Calculated properties

- bare Ir(111) slab, surface Ir atom (bonded to 9 Ir, and to I and Ti of the adsorbate; 0.1 Å above the adsorbate-free surface's top heavy atom; one of 2 alike) beside reacted TiI4 (split into I2Ti (on Ir) and 2 × I (on Ir)), surface concentration Γ = 0.98 nm⁻²: r2SCAN ΔSCF on r2SCAN+rVV10 geometries (remark: its lab check passed, but had no case like this; other products may be lower) Fermi-referenced Ir 4f7/2 XPS binding energy calibrated to a single measured peak 60.49 eV, Ir 4f7/2 core-level shift with respect to the substrate line -0.32 eV, Ir 4f7/2 BE shift from the substrate line (initial-state part only) -0.36 eV, final-state (screening) contribution to the Ir 4f7/2 binding energy shift from the substrate line 0.04 eV
- a-InZnO (In:Zn = 1:3), O atom (bonded to 1 In and 3 Zn; 3.23 Å from the defect) at interstitial H (charge -1; as H on metal; nearest metals Zn at 1.7 Å, Zn at 1.7 Å, Zn at 2.9 Å, In at 2.9 Å and Zn at 3.1 Å): LAK on r2SCAN geometries (remark: such values missed their lab check; a learned potential made the glass; usually not the lowest form at this charge) ¹⁷O NMR quadrupolar coupling parameter C_Q 4.29 MHz
- BH3* → BH2* + H* on Mo(110) already carrying 6.2 × 10¹⁴ Br adatoms/cm², supercell area of 1.12 nm²: rev-vdW-DF2 d(B–H) at the transition state for the bond being cleaved 1.82 angstrom, TS imaginary mode frequency with a frozen slab (absolute value) 626 cm⁻¹, q_ads(TS), net Bader charge -0.86 e, ZPE difference between transition state and initial state -0.11 eV
- a-InZnO (In:Zn = 1:1), O vacancy (charge +1; the missing O was bonded to 3 In and 1 Zn; nearest metals In at 2.1 Å, In at 2.5 Å, Zn at 2.6 Å, In at 2.9 Å and Zn at 3.4 Å): r2SCAN meta-GGA (remark: not checked against measurements; a learned potential made the glass; it may ionize in a larger cell; this form is never the stable one in HSE06) standard deviation of the full EPR spectrum due to In, Ga and H hyperfine splittings 414.6 mT, standard deviation of the full EPR spectrum due to In, Ga and H hyperfine splittings excluding the largest-contributing nucleus 36.8 mT, spin delocalization (participation ratio, fraction of the ~160-atom cell) 0.052
- amorphous La2O3 on amorphous SiO2, Si atom (bonded to 4 O at 1.58 to 1.68 Å; 0.1 Å into the amorphous La2O3 from the interface) in a stack: HSE06 hybrid DFT (remark: one small model of the interface) net charge on Si from ground-state IAO population analysis 1.67 e
- unsupported (100) nanosheet comprising 4 cationic layers of c-HfO2 (Fm-3m), bare surfaces: one-shot HSE06 on r2SCAN+rVV10 orbitals and geometries (remark: not checked against measurements; the film left that phase as it relaxed, and what it became depends on the search) slab energy in excess of the bulk crystal divided by the total area of both surfaces 0.996 J m-2, energy above the bulk monoclinic (P21/c) polymorph 632.8 meV per cation
- (010) 180° domain wall in orthorhombic Pca21 Hf0.821Ti0.179O2, inverted tetragonal order, polar layers lined up across the wall, wall region of Pbca type, single disorder realization, 168 sites: r2SCAN on r2SCAN+rVV10 geometries (remark: not checked against measurements) EDW 3 mJ/m², mean barrier for the wall to move one step, held flat (with oxygen crossing the cation plane) 239 mJ/m²
- (101) surface of α-cristobalite SiO2 with 4.9 Q³ silanols/nm², band of the O-H stretch of OH bonded to Hf and Si (one mode per cell) at the reacting site after the step Hf-O-H* + SiH3(NiPr2) → Hf-O-SiH3* + HNiPr2 (earlier: HfCl4 binds at O-H and loses Cl as HCl, then H2O replaces the grafted group's Cl with OH, releasing HCl (three times)), 1.6 nm² surface cell: DFT (PBEsol) (remark: the product may have lower forms) d_avg of the bonds involved in the stretching mode 0.983 angstrom
- interstitial C at the (103)[010] symmetric tilt grain boundary in C11b WSi2, one solute atom per 1.00 nm²: RPBE (remark: not checked against measurements) ΔW_sep per solute atom (Rice-Wang), solute at the most stable site of either fracture surface, negative for embrittlement -1.91 eV
- AlF3 adsorbate on the Al/Ir-terminated IrAl(110) facet: r2SCAN+rVV10//rev-vdW-DF2 (remark: the same calculation in rev-vdW-DF2 missed its lab check on binding energies) harmonic free energy of adsorption at 10 Pa and 200 °C -1.18 eV, harmonic free energy of adsorption at 10 Pa and 300 °C -0.92 eV, harmonic free energy of adsorption at 10 Pa and 400 °C -0.66 eV
- non-crystalline InGaZnO4 formed by cooling at 3 kelvin per picosecond, nearest metal to an H on metal at an O vacancy holding one H (charge +1): HSE06 on r2SCAN geometries (remark: such values missed their lab check; a learned potential made the glass; most sites include a lasting rearrangement of the glass) average absolute value of e²qQ/h (C_Q) for ⁷¹Ga at 9 such sites occupied by gallium 17.3 MHz, ⁷¹Ga QCC magnitude (C_Q), min. of 9 sites where the metal is Ga 10.7 MHz, largest magnitude of the ⁷¹Ga quadrupole coupling constant C_Q over 9 sites where the metal is Ga 22.9 MHz, 1σ dispersion of the absolute quadrupole coupling constant C_Q of gallium-71 over 9 sites occupied by gallium 3.9 MHz
- wurtzite AlN with In on 8.33% of the cation sites, with the dopants filling whole columns along c, stress-free, Al44In4N48 cell, uniform polarization reversal through the layered hexagonal structure: r2SCAN+rVV10 (remark: not checked against measurements) polarization switching barrier 289.5 meV per formula unit, end-point energy difference of the switching path (final minus initial) at fixed dopant arrangement 0.0 meV per formula unit, spontaneous polarization Ps (half the switched charge along c) 132.6 μC cm⁻²
- bare (100) face of TiN, MoO2Br2 adsorbed on a full inhibitor layer of aniline (bound by aniline → C6H6N* + ½ H2; 4.5 per nm²), less one molecule per cell,, surface cell area 1.78 nm²: optB88-vdW//r2SCAN+rVV10 (remark: not checked against measurements) adsorption energy of the intact molecule, negative when bound -3.67 eV
- cubic perovskite strontium titanate, oxygen-site arsenic (As_O): r2SCAN with HSE06 band edges (remark: the host's gap is unsure; this method missed its lab check) E(3+/1+) - E_VBM 2.43 eV, E_CBM - E(3+/1+) 0.90 eV, E(1+/1−) - E_VBM 2.53 eV, E_CBM - E(1+/1−) 0.81 eV
- a-InGaZnO (In:Ga:Zn = 2:2:1), O atom (neighbours Zn at 1.93 Å (which has 4 O), Zn at 1.96 Å (4 O), In at 2.05 Å (6 O); 2.9 Å from the defect) at interstitial H (charge -1; as H on metal; nearest metals In at 1.8 Å, Ga at 2.7 Å, In at 2.9 Å, Ga at 3.3 Å and Ga at 3.7 Å): HSE06 on r2SCAN geometries (remark: such values missed their lab check; a learned potential made the glass; usually not the lowest form at this charge; includes a lasting rearrangement of the glass) ¹⁷O NMR quadrupolar coupling parameter C_Q 4.64 MHz, EFG tensor asymmetry 0.48
- AlN(10-10), with one NH2 on each top Al and one H on each top N, band of the free N-H stretch of hydrogen-bonded NH2 bonded to Al (one mode per cell) at the reacting site after the step N-H* + HfCl4 → N-HfCl3* + HCl, 0.9 nm² cell: rev-vdW-DF2 (remark: not checked against measurements; the product may have lower forms) infrared band strength per cell for out-of-plane polarisation 0.1 km/mol
- the reaction Ru(OH)* → Ru* + OH* on Ru(0001): non-spin-polarized r2SCAN+rVV10//rev-vdW-DF2 (remark: the same calculation in rev-vdW-DF2 missed its lab check; these minima needn't be the lowest) forward energy barrier measured from the nearest reactant-side minimum along the reaction path 0.182 eV, reverse activation energy relative to the adjacent product-side local minimum 0.372 eV
- Pt segregated to the coincidence interface between Mo(001) and TiN(001), substituting on the most compressed Mo site, one solute atom per 0.79 nm², matched at 8:9 surface cells, rotated by 45°, TiN strained by -0.7% and -0.7%: r2SCAN meta-GGA (remark: not checked against measurements; an idealized interface, with no sites tried inside the TiN) E_seg relative to a substitutional site in bulk Mo (negative if bound) -0.77 eV
- the reaction SiBr3I* → SiBr2I* + Br* on Si-terminated NbSi2(10-12): harmonic transition-state theory on optB88-vdW//rev-vdW-DF2 (remark: the same calculation in rev-vdW-DF2 missed its lab check on barriers; only an estimate, as no saddle converged) log10(k1/s⁻¹), forward step, T = 200 °C 8.6, log10(k1/s⁻¹), forward step, T = 300 °C 9.3, log10(k1/s⁻¹), forward step, T = 400 °C 9.8, lg(k_rev/s⁻¹) at 300 °C, site-normalised, unit coverages -3.8, log10 γ at 300 °C, γ = reaction probability per gas-surface collision -1.7
- the gas-phase reaction Al(CH3CH(CH2)CH3)Cl2 → Al(CH3CH(CH2)CH3)Cl + Cl: ωB97M-V//PBE0-D3(BJ) (remark: not checked against measurements) 298 K enthalpy of reaction 504.1 kJ mol⁻¹
- a single Sb adatom on Si(111), with one H on each top Si atom, unreacted with the surface: DFT (PBEsol) (remark: the same calculation in r2SCAN+rVV10 missed its lab check; rests on an intact structure that is metastable against reacting with the surface) single-atom adsorption strength relative to the gas-phase atom (higher = more strongly bound) 0.13 eV
- bare Ta(110), reaction aniline → NHPh* + H* (by N-H scission), 1.23 nm² cell: optB88-vdW//r2SCAN+rVV10 (remark: r2SCAN+rVV10 missed its lab check on barriers) activation energy from the adsorbed state 0.77 eV, transition-state energy referenced to the reactants at infinite separation -2.08 eV
- ZrO2 with the monoclinic P21/c structure, Yb acceptors on 6.25% of the cation sublattice, O-site vacancies (1.56%) providing charge compensation, zero pressure, one Zr30Yb2O63 SQS: r2SCAN+rVV10 (remark: not checked against measurements) smallest of the three pseudocubic lattice parameters 5.146 angstrom, intermediate edge length of the pseudocubic cell 5.238 angstrom, length of the longest pseudocubic cell edge 5.304 angstrom
- HfNCl2* → HfNCl* + Cl* on Hf/N-terminated HfN(100): rev-vdW-DF2 (remark: the program warned about an electronic state) d(Hf–Cl) at the transition state for the bond being cleaved 3.52 angstrom, TS imaginary mode frequency with a frozen slab (absolute value) 71 cm⁻¹, q_ads(TS), net Bader charge -1.42 e, ZPE difference between transition state and initial state -0.02 eV
- a-Al2O3 on a-InGaZnO4, In atom (bonded to 5 O at 2.12 to 2.35 Å and 1 N at 2.26 Å; bonded to the added N; 1.0 Å into the amorphous InGaZnO4 from the interface) at an O vacancy with added NH (charge +2; 1.4 Å into the amorphous InGaZnO4 from the interface) in a stack: PBEsol ΔSCF on HSE06 geometries (remark: atoms' shifts narrowly missed their lab check; one small model of the interface; includes a wider rearrangement of the stack; the passivant doesn't stay bonded at the defect) In 3d chemical shift relative to the same atom in the absence of the defect 0.22 eV, In 3d initial-state shift referenced to the same atom without the defect 0.27 eV, final-state relaxation contribution to the In 3d BE shift vs. the same atom with no defect -0.05 eV
- Al2Lu (space group Fd-3m), Lu vacancy: PBEsol + defect scattering theory (remark: not checked against measurements) residual resistivity increase per at.% of defects, dilute limit 28.4 μΩ cm per at.%
- wurtzite AlN with Ca on 8.33% of the cation sites and Ti on 8.33% of the cation sites, stress-free, one quasi-random Al40Ca4Ti4N48 cell: HSE06 hybrid DFT (remark: the same calculation in r2SCAN+rVV10 missed its lab check) thickness-mode electromechanical coupling coefficient kt² 8.7 %
- an isolated pair of neutral Cu and Sr atoms, lowest electronic state found, head-on collision, by centre-of-mass energy: scalar-relativistic Hartree-Fock (remark: not checked against measurements) distance of closest approach at 1000 eV 0.599 angstrom, distance of closest approach at 3000 eV 0.4171 angstrom
- a-InGaZnO (In:Ga:Zn = 10:1:1), O atom (bonded to 3 In and 1 Zn; 3.51 Å from the defect) at an O vacancy holding one H (charge -1; as H on metal; the missing O was bonded to 4 In; nearest metals In at 1.7 Å, In at 1.9 Å, In at 2.2 Å, In at 3.1 Å and In at 3.7 Å): LAK on r2SCAN geometries (remark: such values missed their lab check; a learned potential made the glass; it may ionize in a larger cell; metals trap two of the electrons, and in HSE06 such forms are almost never as stable as charge +1) ¹⁷O NMR quadrupolar coupling parameter C_Q 3.08 MHz
- vacant Se site in free-standing monolayer 1T-SnSe2: r2SCAN+rVV10 + SOC (remark: depends on the cell's size; such values missed their lab check) E(0/2−) - E_VBM 1.62 eV, E_CBM - E(0/2−) -0.54 eV, (0/-2) charge transition level relative to the vacuum level -4.68 eV
- F interstitial at the coincidence interface between tetragonal WSi2(110) and Ta-terminated TaN(0001) (WC structure), 1 solute per 0.71 nm², 4:9 surface unit cell match, twist angle 0.2°, TaN strain 3.1% and 2.3%: DFT (PBEsol) (remark: the same calculation in r2SCAN missed its lab check; an idealized interface, with no sites tried inside the TaN; the conductor would break within itself first) Rice-Wang change in work of separation per solute atom, solute on the TaN fracture surface (negative if embrittling) -3.68 eV
- wurtzite AlN with Mg on 25% of the cation sites and Ta on 12.5% of the cation sites, (0001) film at +3% biaxial strain, one quasi-random Al30Mg12Ta6N48 cell, uniform polarization reversal through the layered hexagonal structure: DFT-LDA (remark: not checked against measurements) polarization switching barrier 19.2 meV per formula unit, end-point energy difference of the switching path (final minus initial) at fixed dopant arrangement -2.3 meV per formula unit, spontaneous polarization Ps (half the switched charge along c) 95.8 μC cm⁻²